| compound | case | method | remark | result |
|---|---|---|---|---|
| Al(CH3)Cl* → AlCl* + CH3* on Mo(111) | - | harmonic transition-state theory on RPBE//rev-vdW-DF2 | - | log10 of the forward rate constant in s⁻¹ (200 °C) 9.9; log10 of the forward rate constant in s⁻¹ (300 °C) 10.5; log10 of the forward rate constant in s⁻¹ (400 °C) 11.0; log10 of the backward rate constant in s⁻¹ (300 °C, per site at unit coverages) 10.5 |
| dissociation of adsorbed CH3CC into adsorbed CH2CC and H on Mo/N-terminated β-Mo2N(001) | - | harmonic transition-state theory on rev-vdW-DF2 | this method missed its lab check on barriers | log10 of the forward rate constant in s⁻¹ (200 °C) 9.2; log10 of the forward rate constant in s⁻¹ (300 °C) 9.7; log10 of the forward rate constant in s⁻¹ (400 °C) 10.1 |
| CHCC(O)CCHCHC* → CCHCHCC(C)O* + CH* on Ir(111) | - | harmonic transition-state theory on r²SCAN+rVV10//rev-vdW-DF2 | the same calculation in rev-vdW-DF2 missed its lab check on barriers | log10 of the forward rate constant in s⁻¹ (200 °C) 0.0; log10 of the forward rate constant in s⁻¹ (300 °C) 2.3; log10 of the forward rate constant in s⁻¹ (400 °C) 3.9; log10 of the backward rate constant in s⁻¹ (300 °C, per site at unit coverages) -0.7 |
| B–H bond scission of BH* to B* + H* over Ru(10-11) | - | harmonic transition-state theory on r²SCAN+rVV10//rev-vdW-DF2 | the same calculation in rev-vdW-DF2 missed its lab check on barriers | log10 of the forward rate constant in s⁻¹ (200 °C) 13.0; log10 of the forward rate constant in s⁻¹ (300 °C) 13.1; log10 of the forward rate constant in s⁻¹ (400 °C) 13.1; log10 of the backward rate constant in s⁻¹ (300 °C, per site at unit coverages) 8.0 |
| the reaction CH2NH2* → CH2* + NH2* on Si-terminated NiSi2(111) | - | harmonic transition-state theory on rev-vdW-DF2 | this method missed its lab check on barriers | log10 of the forward rate constant in s⁻¹ (200 °C) 3.1; log10 of the forward rate constant in s⁻¹ (300 °C) 4.8; log10 of the forward rate constant in s⁻¹ (400 °C) 6.0; log10 of the backward rate constant in s⁻¹ (300 °C, per site at unit coverages) 1.4 |
| scission of surface-bound CHC into surface-bound CH and a carbon adatom on Pt(111) | - | harmonic transition-state theory on rev-vdW-DF2 | this method missed its lab check on barriers | log10 of the forward rate constant in s⁻¹ (200 °C) 5.3; log10 of the forward rate constant in s⁻¹ (300 °C) 6.5; log10 of the forward rate constant in s⁻¹ (400 °C) 7.4; log10 of the backward rate constant in s⁻¹ (300 °C, per site at unit coverages) -0.4 |
| AlCl2* dissociation to AlCl* + Cl* at the (111) surface of rhodium | - | harmonic transition-state theory on r²SCAN+rVV10//rev-vdW-DF2 | the same calculation in rev-vdW-DF2 missed its lab check on barriers; the slab's lower magnetic state isn't used | log10 of the forward rate constant in s⁻¹ (200 °C) 10.7; log10 of the forward rate constant in s⁻¹ (300 °C) 11.0; log10 of the forward rate constant in s⁻¹ (400 °C) 11.2; log10 of the backward rate constant in s⁻¹ (300 °C, per site at unit coverages) 8.9 |
| surface reaction SiH4(ads) + Cl(ads) → SiH3(ads) + HCl(ads) on Si-terminated C49 TiSi2(021) (a < c < b setting) | - | harmonic transition-state theory on RPBE//rev-vdW-DF2 | DFT didn't follow the whole path | log10 of the forward rate constant in s⁻¹ (200 °C, per site at unit coverages) 4.0; log10 of the forward rate constant in s⁻¹ (300 °C, per site at unit coverages) 5.5; log10 of the forward rate constant in s⁻¹ (400 °C, per site at unit coverages) 6.5; log10 of the backward rate constant in s⁻¹ (300 °C, per site at unit coverages) 7.1 |
| the reaction CH3CH2CH2* → CH3CHCH2* + H* on Si-terminated CoSi2(111) | - | harmonic transition-state theory on r²SCAN+rVV10//rev-vdW-DF2 | the same calculation in rev-vdW-DF2 missed its lab check on barriers | log10 of the forward rate constant in s⁻¹ (200 °C) 2.2; log10 of the forward rate constant in s⁻¹ (300 °C) 4.0; log10 of the forward rate constant in s⁻¹ (400 °C) 5.3; log10 of the backward rate constant in s⁻¹ (300 °C, per site at unit coverages) 6.6 |
| CCN(ads) → C2(ads) + N(ads) on Al-terminated θ-phase CuAl2(001) | - | harmonic transition-state theory on r²SCAN+rVV10//rev-vdW-DF2 | the same calculation in rev-vdW-DF2 missed its lab check on barriers | log10 of the forward rate constant in s⁻¹ (200 °C) -5.9; log10 of the forward rate constant in s⁻¹ (300 °C) -2.6; log10 of the forward rate constant in s⁻¹ (400 °C) -0.3; log10 of the backward rate constant in s⁻¹ (300 °C, per site at unit coverages) -3.4 |
| reaction TiCpCl* → Ti(Cp)* + Cl* on N/Ti-terminated TiN(100) | - | harmonic transition-state theory on optB88-vdW//rev-vdW-DF2 | the same calculation in rev-vdW-DF2 missed its lab check on barriers | log10 of the forward rate constant in s⁻¹ (200 °C) -2.0; log10 of the forward rate constant in s⁻¹ (300 °C) 0.7; log10 of the forward rate constant in s⁻¹ (400 °C) 2.6; log10 of the backward rate constant in s⁻¹ (300 °C, per site at unit coverages) 10.6 |
| CH3C(C)OH* dissociation to CH2C(C)OH* + H* at the (111) surface of copper | - | harmonic transition-state theory on rev-vdW-DF2 | this method missed its lab check on barriers | log10 of the forward rate constant in s⁻¹ (200 °C) -3.7; log10 of the forward rate constant in s⁻¹ (300 °C) -0.8; log10 of the forward rate constant in s⁻¹ (400 °C) 1.2; log10 of the backward rate constant in s⁻¹ (300 °C, per site at unit coverages) 7.5 |
| dissociation of adsorbed CH3CH2CHC into adsorbed CH3CHCHC and H on the Al/Ni-terminated NiAl(110) surface | - | harmonic transition-state theory on r²SCAN+rVV10//rev-vdW-DF2 | the same calculation in rev-vdW-DF2 missed its lab check on barriers | log10 of the forward rate constant in s⁻¹ (200 °C) 3.0; log10 of the forward rate constant in s⁻¹ (300 °C) 4.6; log10 of the forward rate constant in s⁻¹ (400 °C) 5.8; log10 of the backward rate constant in s⁻¹ (300 °C, per site at unit coverages) 5.8 |
| reaction cyclo[C(CH2)CCCHCH]* → CH2C(C)CHCHC* on Sc/Si-terminated ScSi(010) (axes c < a < b) | - | harmonic transition-state theory on RPBE//rev-vdW-DF2 | - | log10 of the forward rate constant in s⁻¹ (200 °C) 2.6; log10 of the forward rate constant in s⁻¹ (300 °C) 4.5; log10 of the forward rate constant in s⁻¹ (400 °C) 5.8; log10 of the backward rate constant in s⁻¹ (300 °C) 9.1 |
| elementary step N(CH3)2* → CH3N* + CH3* on Al-terminated γ-phase TiAl(110) | - | harmonic transition-state theory on optB88-vdW//rev-vdW-DF2 | the same calculation in rev-vdW-DF2 missed its lab check on barriers | log10 of the forward rate constant in s⁻¹ (200 °C) -5.1; log10 of the forward rate constant in s⁻¹ (300 °C) -1.8; log10 of the forward rate constant in s⁻¹ (400 °C) 0.5; log10 of the backward rate constant in s⁻¹ (300 °C, per site at unit coverages) -9.2 |
| Al(N(CH3)2)F* → AlF* + N(CH3)2* on the Al-terminated Al3Ti(110) surface | - | harmonic transition-state theory on r²SCAN+rVV10//rev-vdW-DF2 | the same calculation in rev-vdW-DF2 missed its lab check on barriers | log10 of the forward rate constant in s⁻¹ (200 °C) 2.7; log10 of the forward rate constant in s⁻¹ (300 °C) 4.6; log10 of the forward rate constant in s⁻¹ (400 °C) 5.9; log10 of the backward rate constant in s⁻¹ (300 °C, per site at unit coverages) 8.2 |
| the reaction cyclo[CCCHCHCH]* → CCHCHCHC* on Mo/Si-terminated tetragonal MoSi2(110) | - | harmonic transition-state theory on optB88-vdW//rev-vdW-DF2 | the same calculation in rev-vdW-DF2 missed its lab check on barriers; a much lower path may exist | log10 of the forward rate constant in s⁻¹ (200 °C) -4.3; log10 of the forward rate constant in s⁻¹ (300 °C) -0.9; log10 of the forward rate constant in s⁻¹ (400 °C) 1.4; log10 of the backward rate constant in s⁻¹ (300 °C) 1.3 |
| CH3NHCH* dissociation to CH3NHC* + H* at the (110) surface of tungsten | - | harmonic transition-state theory on r²SCAN+rVV10//rev-vdW-DF2 | the same calculation in rev-vdW-DF2 missed its lab check on barriers | log10 of the forward rate constant in s⁻¹ (200 °C) 11.2; log10 of the forward rate constant in s⁻¹ (300 °C) 11.6; log10 of the forward rate constant in s⁻¹ (400 °C) 11.8; log10 of the backward rate constant in s⁻¹ (300 °C, per site at unit coverages) 4.3 |
| *AlHF → *AlF + *H on Al3Ta(110) (Al-terminated) | - | harmonic transition-state theory on r²SCAN+rVV10//rev-vdW-DF2 | the same calculation in rev-vdW-DF2 missed its lab check on barriers; the saddle has no imaginary mode on a rigid slab | log10 of the forward rate constant in s⁻¹ (200 °C) 5.1; log10 of the forward rate constant in s⁻¹ (300 °C) 6.7; log10 of the forward rate constant in s⁻¹ (400 °C) 7.9; log10 of the backward rate constant in s⁻¹ (300 °C, per site at unit coverages) 13.1 |
| reaction HCHO* → CH2* + O* on Si-terminated ZrSi2(021) (axes c < a < b) | - | harmonic transition-state theory on r²SCAN+rVV10//rev-vdW-DF2 | the same calculation in rev-vdW-DF2 missed its lab check on barriers | log10 of the forward rate constant in s⁻¹ (200 °C) 5.8; log10 of the forward rate constant in s⁻¹ (300 °C) 7.1; log10 of the forward rate constant in s⁻¹ (400 °C) 8.0; log10 of the backward rate constant in s⁻¹ (300 °C, per site at unit coverages) -6.9; log10 of the reaction probability per collision from the gas (300 °C) 0.0 |
| reaction Co(CH3CH(CH2)NC(CH3)NCH(CH3)CH3)(iPr-amd)* → Co(iPr-amd)* + CH3CH(CH2)NC(CH3)NCH(CH3)CH3* on Co/Si-terminated CoSi(100) | iPr-amd: N,N'-diisopropylacetamidinate | harmonic transition-state theory on RPBE//rev-vdW-DF2 | the barrier may be far too high, as the path may not begin at the reactant's lowest pose; an earlier saddle may be higher; no saddle was found on the path | log10 of the forward rate constant in s⁻¹ (200 °C) 5.9; log10 of the forward rate constant in s⁻¹ (300 °C) 7.4; log10 of the forward rate constant in s⁻¹ (400 °C) 8.5; log10 of the backward rate constant in s⁻¹ (300 °C, per site at unit coverages) -5.0 |
| dissociation of adsorbed CH3CHCH into adsorbed CH3CCH and H on the Hf/N-terminated HfN(100) surface | - | harmonic transition-state theory on r²SCAN+rVV10//rev-vdW-DF2 | the same calculation in rev-vdW-DF2 missed its lab check on barriers; the program warned about an electronic state | log10 of the forward rate constant in s⁻¹ (200 °C) 4.7; log10 of the forward rate constant in s⁻¹ (300 °C) 6.0; log10 of the forward rate constant in s⁻¹ (400 °C) 7.0; log10 of the backward rate constant in s⁻¹ (300 °C, per site at unit coverages) 5.9 |
| surface reaction MoOCl4* + SiI3* ⟶ MoOCl3* + SiClI3* on the Si-terminated Mo3Si(110) slab | - | harmonic transition-state theory on optB88-vdW//rev-vdW-DF2 | the same calculation in rev-vdW-DF2 missed its lab check on barriers | log10 of the forward rate constant in s⁻¹ (200 °C, per site at unit coverages) 2.2; log10 of the forward rate constant in s⁻¹ (300 °C, per site at unit coverages) 4.1; log10 of the forward rate constant in s⁻¹ (400 °C, per site at unit coverages) 5.5; log10 of the backward rate constant in s⁻¹ (300 °C, per site at unit coverages) 2.8 |
| CH2N(ads) → HCN(ads) + H(ads) on Si-terminated IrSi(011) (axes b < a < c) | - | harmonic transition-state theory on r²SCAN+rVV10//rev-vdW-DF2 | the same calculation in rev-vdW-DF2 missed its lab check on barriers | log10 of the forward rate constant in s⁻¹ (200 °C) 1.0; log10 of the forward rate constant in s⁻¹ (300 °C) 2.9; log10 of the forward rate constant in s⁻¹ (400 °C) 4.1; log10 of the backward rate constant in s⁻¹ (300 °C, per site at unit coverages) 1.5 |